Simulation summary

According to SCAN, InGaPSb [No. 156] (external pressure of 6 GPa) has a calculated Eg (direct) of 0.465 eV.

According to PBEsol, Cs3ZnCl5 [No. 140] (+1.5% [110] uniaxial strain) has an electron effective mass m* of 0.42 m_0.

At the r2SCAN level, SnGe2SeTe2 [No. 156] (under +3.6% shear between [0001] and [1-100]) shows a calculated band gap of 0.29 eV.

According to r2SCAN, CaAl2PbO6 [No. 123] (external pressure of 1.5 GPa) has a lattice constant a of 3.724 Å, a length of lattice vector c of 7.472 Å, a crystallographic density Dx of 6.367 g/cc, an average nearest-neighbor distance of 2.012 Å and a mean Ca-site bond distance (CN = 12) of 2.643 Å.